Computed values

Compound; Space group; System; Functional; Remark; Result
PdZrAs2; P4/nmm; (100)-oriented surface, film 13.5 angstroms in thickness; PBEsol; -; DOS near EF (about ±0.2 eV) 0.619 states/eV per atom
La8Ge5Te; I-4; tin dopant on a germanium site (SnGe) (site 1 of 2), 1-in-10 replacement; optPBE-vdW; -; substitutional energy 0.26 eV
Heusler HfPd2Al; Fm-3m; (110)-oriented surface, film 4.5 angstroms in thickness; PBEsol; -; specific surface energy 1.67 J/m²
Mn2Pd7Sn3; I4/mmm; neutral manganese on the tin site (MnSn) (8-fold site), 24-atom simulation cell; PBEsol; doubtful: it relaxed to a cell whose proportions differ from the given one's by over 8%; "DOS near EF (about ±0.4 eV) 0.495 states/eV per atom; spin polarisation in the vicinity of the Fermi level -16.38 %; total spin magnetic moment of the cell 21.23 Bohr magnetons; largest single-site spin moment (m_max) 4.042 Bohr magnetons"